Simulation summary

| crystal | case | method | remark | ΔE vs. 0.5 BaTiO3 (perovskite) + 0.5 BiScO3 (perovskite) [meV per formula unit] |
|---|---|---|---|---|
| perovskite (BaTiO3)_8 containing 4 Ba-site Bi and 4 Ti-site Sc | single quasirandom configuration, fully relaxed at zero pressure | LDA | not checked against measurements | 121.2 |